ScSn2TaO6 (#38); MACE-MPA-0 (machine-learned potential); lowest optical phonon at the zone centre (negative if imaginary): 52.77 cm⁻¹
NiCo3Si8 (#65); DFT-PBE; volume: 12.9 Å³/atom